Computed values

Q: What does r2SCAN give for Ac₂CuO₆Tc (P2₁/c, No. 14)?
A: The mass per unit volume is 9.05 g/cc, the energy relative to the most stable decomposition products is -16 meV atom⁻¹ and the cohesive energy is 6.00 eV atom⁻¹.

Q: What does r2SCAN give for CuO₂Tb (P6₃/mmc, No. 194)?
A: The formation enthalpy is -2.60 eV atom⁻¹.

Q: What does PBE give for KNi₂Se₃ (R3̄m, No. 166)?
A: The magnetic moment per atom is 0.00 μB per atom.

Q: What does HSEsol give for IPSr₂ (Fd3̄m, No. 227)?
A: The V/N is 33.4 Å³/atom.

Task: estimate the r2SCAN result for K3TlO2 (P-4m2).
Answer: mass per unit volume 4.41 g/cc, energy relative to the most stable decomposition products 201 meV atom⁻¹ and cohesive energy 2.68 eV atom⁻¹

Task: estimate the r²SCAN+U result for strontium iron niobate (Sr₂FeNbO₆) (P4/mbm, No. 127).
Answer: V/N 12.5 Å³/atom

Q: What does r²SCAN+rVV10 give for cesium strontium iodide (CsSrI₃) (Pnma, No. 62)?
A: The V/N is 45.9 Å³/atom.

Q: What does r²SCAN+rVV10 give for Cs₂FeSbSe₅ (C2/m, No. 12)?
A: The magnetic moment per atom is 0.00 μB per atom.